{"compound": "NiPtZn2", "space_group": "P4/mmm", "system": "neutral Ni vacancy (VNi), at the Ni-rich extreme", "method": "DFT-r2SCAN", "energy of formation [eV]": 0.58}
{"compound": "GeSr4Te2", "space_group": "Cc", "system": "neutral Te vacancy (VTe), at the Te-rich extreme", "method": "r2SCAN+rVV10", "energy of formation [eV]": 4.48}
{"compound": "Er2RhSi3", "space_group": "C222_1", "system": "neutral Er vacancy (VEr), at the Er-rich extreme", "method": "r2SCAN+rVV10", "energy of formation [eV]": 4.54}
{"compound": "Be5CaN4", "space_group": "I-4", "system": "neutral N vacancy (VN), at the N-rich extreme", "method": "DFT-r2SCAN", "energy of formation [eV]": 5.87}
{"compound": "ordered Na1.5Li0.5W2MoSe4", "space_group": "P-1", "system": "neutral Se vacancy (VSe), at the Se-rich extreme", "method": "r2SCANh", "energy of formation [eV]": 3.59}
{"compound": "AlFeRh2", "space_group": "Fm-3m", "system": "neutral Fe vacancy (VFe), at the Fe-rich extreme", "method": "DFT-r2SCAN", "energy of formation [eV]": 0.46}
{"compound": "bismuth scandate (BiScO3)", "space_group": "R3c", "system": "neutral Bi vacancy (VBi), at the Bi-rich extreme", "method": "DFT-r2SCAN", "energy of formation [eV]": 5.52}
{"compound": "FeLaNb15O48Sr7", "space_group": "P1", "system": "neutral O vacancy (VO), at the O-rich extreme", "method": "DFT-r2SCAN", "energy of formation [eV]": 1.29}